formula & symmetry & case & method & result \\
\hline
Ti$_{3}$MoRu$_{2}$ & Cmmm & - & MS0 & density of states within about 0.2 eV of the Fermi energy 0.744 states/eV per atom \\
WRh$_{2}$ & Cmcm & - & r²SCAN & density of states within about 0.2 eV of the Fermi energy 0.616 states/eV per atom \\
PtCd$_{3}$ & P4/mmm & keeping the PtAu$_{3}$ lattice & LDA & density of states within about 0.2 eV of the Fermi energy 0.306 states/eV per atom \\
Sc$_{3}$Pb & P6$_{3}$/mmc & - & optB86b-vdW & density of states within about 0.2 eV of the Fermi energy 1.960 states/eV per atom \\
FeCu$_{4}$S$_{4}$ & I-42m & +3% axial strain in the [001] direction & PBEsol+SOC & density of states within about 0.2 eV of the Fermi energy 0.355 states/eV per atom; maximum spin magnetic moment on a single atom 2.968 μ_B; maximum absolute site-resolved orbital moment m$_{orb}$ 0.018 μ_B \\
In$_{2}$NAs & R3m & keeping the In$_{2}$NP lattice & HSE06 & density of states within about 0.2 eV of the Fermi energy 0.119 states/eV per atom \\
Zr$_{2}$TiRh & P4/mmm & - & SOGGA & density of states within about 0.2 eV of the Fermi energy 1.309 states/eV per atom; average electron speed at the Fermi level 2.594 10⁵ m/s \\
ZrAgAl & P-6m2 & -1.5% uniaxial strain along [0001] & GGA-PBEsol & density of states within about 0.2 eV of the Fermi energy 0.727 states/eV per atom; average electron speed at the Fermi level 3.492 10⁵ m/s; elastic strain energy 1.075 meV atom⁻¹; applied uniaxial stress (σ > 0 for tension) -0.939 GPa \\